Task: estimate the r2SCAN+rVV10 result for the reaction In-O + H2 → In-H + H-O of one molecule with one In-O bond in amorphous InGaZnO4 (at one 2.19 Å bond picked as typical, with the attacked In bonded to 6 O, and the leaving O to 4 In at angles of 108°, 112° and 139° to the bond) (remark: a learned potential made the glass; other bonds change too; reducing the cations instead may be far more favourable).
Answer: zero-point energy correction to the transition-state energy relative to the free gas and the empty glass 0.08 eV and reaction-energy zero-point correction ΔZPE (free gas and pristine glass as reference) 0.23 eV

Q: What does r2SCAN give for an O atom (bonded to 2 In and 1 Ga at 1.82 to 2.17 Å) in amorphous InGaO_x (In/Ga = 1/2) (undefected host, quenched structure no. 3) (remark: such values missed their lab check; a learned potential made the glass)?
A: The ¹⁷O quadrupole coupling C_Q (eQV_zz/h) is 4.35 MHz and the η (EFG) is 0.41.

Q: What does transition-state theory on rev-vdW-DF2//r2SCAN+rVV10 give for the etch step (*N)2(*NH)Si(NH2) + HF(g) + H2O(g) → (*N)(*NH)SiF(NH2) + *NH + H2O(g) (HF breaking the Si-N back bond (to *N), with H2O as the proton's relay) on a-Si₃N₄ surface at coverages of 4.3 nm⁻² for NH₂ and 4.3 nm⁻² for NH (initial coordination shell of the reacting Si: 4 N at 1.71, 1.71, 1.81 and 1.85 Å, scissile bond 1.81 Å, supercell area 1.16 nm²) (remark: r2SCAN+rVV10 missed its lab check on barriers; a lower path may exist; its edge-sharing tetrahedra may be unusually reactive; one patch of a glass that a learned potential made; one site of one small amorphous model; the surface is metastable, as it has a lower form)?
A: The common logarithm of the rate coefficient in s⁻¹ for crossing the barrier from the adsorbed state at 25 °C is -8.7, the common logarithm of the rate coefficient in s⁻¹ for crossing the barrier from the adsorbed state at 250 °C is 0.5 and the common logarithm of the rate coefficient in s⁻¹ for crossing the barrier from the adsorbed state at 600 °C is 5.4.

Q: What does ωB97M-V/SMD//B3LYP-D4 give for Si–O bond cleavage by H₃PO₄ in the low-k organosilicate cluster model Si(CH₃)(OH)₂-OSiH₃ in aqueous solution (no added explicit waters, c(etchant) = 1 mol dm⁻³, adduct-free direct pathway) (remark: this method missed its lab check)?
A: The Eel(reactant complex) − Eel(separated reactants) is -44.1 kJ/mol, the electronic energy of the transition state relative to the separated reactants (Si-O forms, Si-O breaks and H transfer) is 36.8 kJ/mol and the electronic energy change from the isolated reactants to the product complex is -32.9 kJ/mol.

Q: What does HSE06 give for a Zr dopant on a Si site neighboring interstitial F (Zr_Si–Fᵢ) in low quartz (silicon dioxide) (charge 0, spin 1/2, about C1 symmetry, nucleus: F with 1 O at 2.05 Å, 1 Zr at 2.07 Å and 1 Si at 2.34 Å, part of the defect, 2.05 Å from the atom with the most spin) (remark: in a test radical the isotropic part was over 25% off the all-electron value)?
A: The ¹⁹F principal hyperfine coupling constant (smallest in magnitude) is -140 MHz, the intermediate-magnitude principal value of the ¹⁹F hyperfine tensor is -145 MHz, the largest-magnitude principal value of the ¹⁹F hyperfine tensor is 1172 MHz and the core-polarisation correction to a_iso(¹⁹F) is -315 MHz.

Task: estimate the r2SCAN molecular dynamics result for the recoil ejection of AlCl from the surface of initially bare Al(111), then modified (added Cl: 4.8 per nm²) (kick along the outward normal to the group fragment of 1 Al and 1 Cl as a whole with ligands that it shared with its neighbours, which has 9 Al-Al and 1 Cl-Al bonds to the surface and whose Al lies 5.60 Å below the highest atom, 0.83 nm² cell at 0 K, one trajectory after a recoil of 5.005 eV).
Answer: potential energy change ΔV at 14.52 fs along the trajectory 0.50 eV, potential energy change ΔV at 29.34 fs along the trajectory 1.39 eV, potential energy change ΔV at 45.73 fs along the trajectory 2.27 eV, potential energy change ΔV at 70.41 fs along the trajectory 2.75 eV, potential energy change ΔV at 107.65 fs along the trajectory 3.12 eV and potential energy change ΔV at 205.04 fs along the trajectory 4.05 eV

Task: estimate the binary-encounter-Bethe (BEB) theory on G0W0 levels//ωB97X-D3(BJ) result for gaseous TiI (name: titanium monoiodide) (remark: not checked against measurements).
Answer: rate coefficient for ionization by electron impact (Maxwell–Boltzmann distribution, k_BT_e = 2 eV) 1.3e-15 m³/s, rate coefficient for ionization by electron impact (Maxwell–Boltzmann distribution, k_BT_e = 3 eV) 7.2e-15 m³/s, rate coefficient for ionization by electron impact (Maxwell–Boltzmann distribution, k_BT_e = 5 eV) 3.2e-14 m³/s and rate coefficient for ionization by electron impact (Maxwell–Boltzmann distribution, k_BT_e = 10 eV) 1.1e-13 m³/s

Q: What does HSE06 on r2SCAN geometries give for an In atom (bonded to 5 O; to 6 O without the defect; 2.42 Å from the defect) at an O vacancy (charge +2; the missing O was bonded to 2 In and 2 Zn; nearest metals Zn at 2.3 Å, Zn at 2.4 Å, In at 2.4 Å, In at 2.7 Å and Zn at 2.9 Å) in amorphous InZnO_x (In/Zn = 1/5) (remark: such values missed their lab check, which had only other elements; a learned potential made the glass)?
A: The ¹¹⁵In nuclear quadrupole coupling constant (C_Q) is 185 MHz.

Q: What does r2SCAN give for an O atom (bonded to 3 In and 1 Zn; 2.88 Å from the defect) at an O vacancy (charge 0; the missing O was bonded to 1 In, 1 Ga and 1 Zn; nearest metals Ga at 1.4 Å, Zn at 1.6 Å, In at 2.1 Å, Zn at 3.3 Å and Zn at 3.4 Å) in amorphous In-Ga-Zn oxide (In:Ga:Zn = 5:1:3) (remark: such values missed their lab check; a learned potential made the glass)?
A: The ¹⁷O quadrupole coupling C_Q (eQV_zz/h) is 2.05 MHz and the η (EFG) is 0.84.

Q: What does TASK give for N substituting for O, with H added, near the a-Al₂O₃/a-InGaZnO₄ interface (0.6 Å into the a-InGaZnO₄ from interface 2) (remark: one site in one model; a metastable level in HSE06; the glass itself may hold the carrier; the passivant doesn't stay bonded at the defect; includes a wider rearrangement of the stack; an unsure charge correction; the same calculation in HSE06 missed its lab check)?
A: The (+5/+4) charge transition level above the VBM of amorphous InGaZnO₄ is 0.47 eV and the (+4/+3) charge transition level above the VBM of amorphous InGaZnO₄ is 1.63 eV.

Q: What does transition-state theory with Eckart tunneling on ωB97M-V//ωB97X-D3(BJ) give for the protonolysis reaction In(CH₃O)₂(CH₃)(g) + CH₃OH(g) → In(CH₃O)₃(g) + CH₄(g) (remark: this method missed its lab check on rates)?
A: The high-pressure-limit log₁₀(reaction efficiency per collision) at 100 °C is -15.1, the high-pressure-limit log₁₀(reaction efficiency per collision) at 200 °C is -13.1, the high-pressure-limit log₁₀(reaction efficiency per collision) at 300 °C is -11.8 and the high-pressure-limit log₁₀(reaction efficiency per collision) at 400 °C is -10.8.

Q: What does r2SCAN give for an O atom (bonded to 1 Ga and 2 Zn; 3.65 Å from the defect) at interstitial H (charge -1; as a hydroxyl; nearest metals Zn at 2.3 Å, Zn at 2.5 Å, Ga at 2.6 Å, Ga at 2.6 Å and Zn at 2.7 Å) in amorphous In-Ga-Zn oxide (In:Ga:Zn = 1:3:6) (remark: not checked against measurements; a learned potential made the glass; it may ionize in a larger cell; metals trap two of the electrons, and in HSE06 such forms are almost never as stable as charge +1; without the cell's charged background, about 0.2 eV higher per unit of positive charge; with the core hole its sign may differ)?
A: The initial-state O 1s binding energy relative to the average for oxygen in the defect-free film is -0.50 eV and the initial-state O 1s core-level binding energy shift relative to the same atom in the defect-free structure is -0.19 eV.

Q: What does harmonic transition-state theory on r2SCAN+rVV10//rev-vdW-DF2 give for TiF₃* → TiF₂* + F* on the Si/Ti-terminated C54-TiSi₂(131) surface (lattice parameters a < b < c) (remark: the same calculation in rev-vdW-DF2 missed its lab check on barriers)?
A: The base-10 logarithm of the forward reaction rate constant in s⁻¹ at 200 °C is 0.3, the base-10 logarithm of the forward reaction rate constant in s⁻¹ at 300 °C is 2.5, the base-10 logarithm of the forward reaction rate constant in s⁻¹ at 400 °C is 4.0 and the log10(k_rev/s⁻¹) at 300 °C, per site at unit coverages is 2.8.

Task: estimate the HSE06 ΔSCF on r2SCAN+rVV10 geometries result for a surface Zn atom (bonded to 3 O, and to N of the adsorbate; 1.4 Å below the adsorbate-free surface's top heavy atom) beside intact adsorbed pyridine on hydroxylated wurtzite ZnO(0001), with 5.6 bridging OH per nm² (coverage 0.92 per nm²) (remark: the slab has an unscreened polarization field; the slab's own field lowers the top's lines by roughly 0.2 eV against the substrate's; a bond of the surface opens).
Answer: zinc 2p3/2 core-electron binding energy shift (ΔCEBE) from the same level in the substrate 0.38 eV

Q: What does r2SCAN+rVV10 give for a Bi dopant on a Te site (Bi_Te) in zinc telluride (ZnTe) in No. 216 (remark: the spin is unsure)?
A: The no. of unpaired e⁻ (charge +1) is 2, the no. of unpaired e⁻ (charge 0) is 1, the no. of unpaired e⁻ (charge -1) is 0.0, the m_loc(Bi), q = +1, PAW-sphere projection is 0.59 Bohr magnetons and the m_loc(Bi), q = 0, PAW-sphere projection is 0.29 Bohr magnetons.

Q: What does transition-state theory with Eckart tunneling on ωB97M-V//ωB97X-D3(BJ) give for the protonolysis reaction GaH₂(C₂H₅)(g) + H₂(g) → GaH₃(g) + C₂H₆(g) (remark: this method missed its lab check on rates)?
A: The log10 k at 100 °C (high-pressure limit, k in cm³ molecule⁻¹ s⁻¹) is -29.6, the log10 k at 200 °C (high-pressure limit, k in cm³ molecule⁻¹ s⁻¹) is -26.1, the log10 k at 300 °C (high-pressure limit, k in cm³ molecule⁻¹ s⁻¹) is -23.7 and the log10 k at 400 °C (high-pressure limit, k in cm³ molecule⁻¹ s⁻¹) is -22.0.